Calculated properties

AlS (R3m, #160)
functional: DFT (r2SCAN)
shear modulus μ: 16 GPa
Young's modulus: 40 GPa

Hf₂ZnN (Cmcm, #63)
functional: DFT (r2SCAN)
shear modulus μ: 108 GPa
Young's modulus: 265 GPa

BaSn₂Bi (Cm, #8)
functional: DFT (r2SCAN)
shear modulus μ: 13 GPa
Young's modulus: 33 GPa

TiAsTe (Immm, #71)
functional: r2SCAN+D4
shear modulus μ: 72 GPa
Young's modulus: 172 GPa

CaNi₃(CO₃)₄ (R32, #155)
functional: r2SCAN+U
shear modulus μ: 46 GPa
Young's modulus: 124 GPa

Mn₃Ga₄ (C2/m, #12)
functional: DFT (r2SCAN)
shear modulus μ: 39 GPa
Young's modulus: 100 GPa

LiCa2FeN2 (P42/mnm)
functional: DFT (r2SCAN)
shear modulus μ: 44 GPa
Young's modulus: 111 GPa

LiBaSb (P6₃/mmc, #194)
functional: r2SCAN+rVV10
shear modulus μ: 26 GPa
Young's modulus: 62 GPa